P42/nmc-phase Hf$_{0.5}$Zr$_{0.5}$O$_{2}$ whose cation sites are 6.25% Y and whose O sites are 1.56% vacant, the vacancies compensating the dopant (clamped to the polar phase's (001) plane at -1% biaxial strain, in its own lowest orientation, one quasi-random Hf15Zr15Y2O63 cell) was studied in HSE06 on r2SCAN+rVV10 geometries (remark: not checked against measurements), where its calculated band gap (counting any defect levels) equals 5.78 eV.
Within r2SCAN+rVV10, polar orthorhombic (Pca21) ZrO$_{2}$ with Ba on 3.12% of the cation sites and compensating vacancies on 1.56% of the O sites ((111) film at -2% biaxial strain, one quasi-random Zr31BaO63 cell) (remark: not checked against measurements) is found to have a calculated band gap (counting any defect levels) of 4.19 eV.